Simulation summary

Ta2Mn3Si in P6_3/mmc, (10-10) face, 4.2 Å slab | HISS (remark: doubtful: it includes the strain energy of another functional's geometry) | surface energy: 2.35 J/m²
FePt3Ni4 in Immm, (010) surface, 7.5 Å film | HSE06 | net magnetic moment: 1.05 μB per atom
Li2AgAsSeS3 in Cm | PET-MAD-S 1.6 (machine-learned potential) | transverse speed of sound in a polycrystal: 1.985 km/s | elastic Debye temperature: 238.1 K
SrMgZn2Ge2 in P-3m1, (11-20) face, 6.4 Å slab | r2SCAN+SOC (remark: doubtful: it includes the strain energy of another functional's geometry) | surface energy: 0.83 J/m²